[r2SCAN+rVV10] Ti3P [I-4, tetragonal]: formation energy = -0.93 eV/atom